Calculated properties

According to HISS, oxygen vacancy (V_O) close to the interface between amorphous SiO2 and amorphous InGaZnO4 (4.1 Å from interface 1 in a-SiO2, coordinated by 2 Si) (remark: one site in one model; shallow levels aren't counted) has a stable charge across the gap of amorphous InGaZnO4 of 2 e.